DFT results

Q: What does PBE+D3(BJ) give for NbPBr [P-6m2]?
A: The volume is 19.3 Å³ per atom.

Task: estimate the DFT-r2SCAN result for BaSrHfPbO6 [F-43m] (fixed BaSrHfTiO6 cell) (remark: doubtful).
Answer: hole mass (harmonic mean over directions) 0.618 m_e

Task: estimate the DFT (LDA) result for diantimony tritelluride (Sb2Te3) [R-3m] (-3% (0001) biaxial strain).
Answer: lowest optical phonon at the zone centre (negative if imaginary) 51.92 cm⁻¹

Q: What does HSE06@PBE give for BaAl2ZrO6 [P4/mmm]?
A: The calculated smallest direct gap is 4.081 eV.